polar o-ZrO₂ with 6.25% of the cations replaced by Ti ((001)-oriented film at +2% epitaxial strain, biaxial, one Zr₃₀Ti₂O₆₄ special quasirandom structure, uniform switching through the Pbcm phase, oxygen ions passing through the cation planes) was studied in r2SCAN+rVV10, where its VTS per cation equals 33.47 Å^3 and its calculated energy band gap (at the transition state) equals 3.18 eV.
Gd-doped wurtzite AlN with Gd on 8.33% of cation sites ((0001) film, +1% biaxial strain, one Al₄₄Gd₄N₄₈ SQS) was studied in r2SCAN+rVV10, where its unit-cell volume per cation site equals 22.18 Å^3, its lattice constant ratio (c/a) equals 1.562, its mean wurtzite u value equals 0.3871 and its average biaxial film stress σf (compressive negative) equals 4.0 GPa.
Within r2SCAN+rVV10, tetragonal (P42/nmc) Hf0.5Zr0.5O2 with Al on 6.25% of the cation sites, Si on 3.12% of the cation sites and compensating vacancies on 1.56% of the O sites (stress-free, one quasi-random Zr15Hf14Al2SiO63 cell) (remark: the tetragonal cell is distorted, and is tetragonal only on average) is found to have a unit-cell volume per cation site of 33.14 Å^3.
Within r2SCAN+rVV10, layered hexagonal Al₀.₆₇Sc₀.₃₃N doped with 8.33 cat% B, held flat (in-plane lattice fixed to that of wurtzite (0001) at +1% biaxial strain, one Al₂₈Sc₁₆B₄N₄₈ special quasirandom structure) is found to have a unit-cell volume per cation site of 21.16 Å^3, a lattice constant ratio (c/a) of 1.388 and an average biaxial film stress σf (compressive negative) of -8.6 GPa.
wurtzite AlN with Sc on 8.33% of the cation sites ((0001) film at +2% biaxial strain, one quasi-random Al44Sc4N48 cell, uniform polarization reversal through the layered hexagonal structure) was studied in r2SCAN+rVV10, where its VTS per cation equals 19.21 Å^3, its transition-state c/a ratio equals 1.348 and its calculated energy band gap (at the transition state) equals 3.02 eV.
polar o-Hf₀.₅Zr₀.₅O₂ with 9.38% of the cations replaced by Ce (zero stress, one Zr₁₅Hf₁₄Ce₃O₆₄ SQS supercell, coherent switching, oxygen moving across the cation planes, Pbcm pathway) was studied in r2SCAN+rVV10, where its VTS per cation equals 33.44 Å^3 and its calculated energy band gap (at the transition state) equals 2.33 eV.
rock salt-type GaN:Mg,Zr (8.33% Mg, 8.33% Zr, relative to all cations) (unstressed, disorder represented by a single Ga₄₀Mg₄Zr₄N₄₈ quasirandom cell) was studied in r2SCAN+rVV10, where its unit-cell volume per cation site equals 19.37 Å^3.
layered hexagonal (held flat) GaN with Sc on 8.33% of the cation sites (clamped to the wurtzite phase's (0001) plane at +2% biaxial strain, one quasi-random Ga44Sc4N48 cell) was studied in r2SCAN+rVV10, where its unit-cell volume per cation site equals 22.30 Å^3, its lattice constant ratio (c/a) equals 1.474 and its average biaxial film stress σf (compressive negative) equals -9.2 GPa.
the polar Pca2₁ phase of Hf₀.₅Zr₀.₅O₂ with 6.25 cat.% Gd and compensating vacancies on 1.56% of O sites ((111) film, +3% biaxial strain, one Hf₁₅Zr₁₅Gd₂O₆₃ SQS) was studied in r2SCAN+rVV10, where its unit-cell volume per cation site equals 35.04 Å^3, its average anion off-centering along the polar direction, relative to the fluorite sites equals 0.224 Å and its average biaxial film stress σf (compressive negative) equals 8.1 GPa.
Within r2SCAN+rVV10, In-doped wurtzite AlN with In on 16.7% of cation sites ((0001) film, +2% biaxial strain, one Al₄₀In₈N₄₈ SQS) is found to have a unit-cell volume per cation site of 22.84 Å^3, a lattice constant ratio (c/a) of 1.557, a mean wurtzite u value of 0.3864 and an average biaxial film stress σf (compressive negative) of 8.0 GPa.
layered hexagonal AlN doped with 25 cat% Sc, held flat (in-plane lattice fixed to that of wurtzite (0001) at -3% biaxial strain, one Al₃₆Sc₁₂N₄₈ special quasirandom structure) was studied in r2SCAN+rVV10, where its unit-cell volume per cation site equals 19.60 Å^3, its lattice constant ratio (c/a) equals 1.485 and its average biaxial film stress σf (compressive negative) equals -50.8 GPa.
Hf₀.₅Zr₀.₅O₂ (T phase, P42/nmc symmetry) (-3% biaxial strain relative to the polar phase's (101) plane, lowest-energy orientation for this phase, one Hf₁₆Zr₁₆O₆₄ SQS cell) was studied in r2SCAN+rVV10, where its unit-cell volume per cation site equals 32.51 Å^3 and its average biaxial film stress σf (compressive negative) equals -11.0 GPa.